* rhombohedral Ba1 Mn2 O8 P2 [R-3], 300 K: r2SCAN+U frequency ω at which the normalized cumulative κ_L reaches 50% 59 cm-1, frequency ω at which the normalized cumulative κ_L reaches 90% 263 cm-1
* In3AlO6 [R-3], at 600 K: DFT-r2SCAN frequency ω at which the normalized cumulative κ_L reaches 50% 61 cm-1, frequency ω at which the normalized cumulative κ_L reaches 90% 124 cm-1
* cubic Ta1 W7 [Im-3m], 600 K: DFT-r2SCAN frequency ω at which the normalized cumulative κ_L reaches 50% 128 cm-1, frequency ω at which the normalized cumulative κ_L reaches 90% 178 cm-1
* monoclinic Cu2 Hg1 Se2 Si1 Te2 [C2], 300 K: r2SCAN+rVV10 frequency ω at which the normalized cumulative κ_L reaches 50% 21 cm-1, frequency ω at which the normalized cumulative κ_L reaches 90% 76 cm-1
* hauerite (manganese disulfide) [Pa-3], 600 K: DFT-r2SCAN frequency ω at which the normalized cumulative κ_L reaches 50% 59 cm-1, frequency ω at which the normalized cumulative κ_L reaches 90% 152 cm-1
* hexagonal molybdenum ditelluride [P-6m2], 600 K: r2SCAN+rVV10 frequency ω at which the normalized cumulative κ_L reaches 50% 51 cm-1, frequency ω at which the normalized cumulative κ_L reaches 90% 91 cm-1
* cubic gold(I) sulfide [Pn-3m], 300 K: DFT-r2SCAN frequency ω at which the normalized cumulative κ_L reaches 50% 59 cm-1, frequency ω at which the normalized cumulative κ_L reaches 90% 142 cm-1
* trigonal Mn1 O9 Sr3 Ti2 [P-3m1], 300 K: r2SCAN+U frequency ω at which the normalized cumulative κ_L reaches 50% 142 cm-1, frequency ω at which the normalized cumulative κ_L reaches 90% 373 cm-1